bixbyite In2O3, bromine-on-oxygen substitution, net magnetization 0 μB (q = +3), 1 μB (q = +2) / HISS (remark: the host itself traps this carrier about as well; this method missed its lab check) / (3+/2+) defect level above the top of the valence band: 0.77 eV / (3+/2+) defect level below the bottom of the conduction band: 2.78 eV
quartz (SiO2) [P3221], vacancy–hydrogen defect pair (V_{Si}–H_{i}), most stable geometry for each charge state / HSEsol (remark: not checked against measurements) / (+/0) defect level above the top of the valence band: 2.50 eV
HfSiO4 [I41/amd], palladium interstitial / r²SCAN with HSE06 band edges (remark: a lower state may be missing; less sure for a partly filled d or f shell; the carriers may be the host's own; a charge may not be stable; the host's gap may be too narrow) / (2-/4-) defect level above the top of the valence band: 6.74 eV / (2-/4-) defect level below the bottom of the conduction band: 0.50 eV
C_Te–V_Te complex with both defects in the same Te plane of free-standing monolayer 2H-MoTe2 / rev-vdW-DF2 (remark: such values missed their lab check) / (+/0) defect level above the top of the valence band: -0.20 eV / (+/0) defect level below the bottom of the conduction band: 1.31 eV / (+1/0) transition level referenced to vacuum: -5.28 eV / (0/-) defect level above the top of the valence band: 0.78 eV / (0/-) defect level below the bottom of the conduction band: 0.32 eV / (0/-1) transition level referenced to vacuum: -4.30 eV
AlN, platinum-on-aluminum substitution, net magnetization 2 μB (q = +1), 3 μB (q = 0) / HISS (remark: this method missed its lab check) / (+/0) defect level above the top of the valence band: 1.91 eV / (+/0) defect level below the bottom of the conduction band: 4.71 eV
C [Fd-3m], carbon interstitial, net spin moment: 1 μB for charge -1, 0 μB for charge -2, metastable defect configuration for charge -1 / HSE06 hybrid DFT / (-/2-) defect level above the top of the valence band: 4.93 eV / (-/2-) defect level below the bottom of the conduction band: 0.36 eV
corundum-type Ga2O3, rhenium-on-gallium substitution / r²SCAN with HSE06 band edges (remark: spin-orbit coupling matters here, and is left out; less sure for a partly filled d or f shell; an unsure finite-size correction; the host's gap may be too narrow) / (4+/3+) defect level above the top of the valence band: 1.41 eV / (4+/3+) defect level below the bottom of the conduction band: 3.23 eV
GaN, lithium–fluorine defect pair (Li_{Ga}–F_{i}), net magnetization 1 μB (q = -2), 0 μB (q = -3) / HSE06 hybrid DFT (remark: the pair isn't bound at some charges) / (2-/3-) defect level above the top of the valence band: 2.37 eV / (2-/3-) defect level below the bottom of the conduction band: 0.84 eV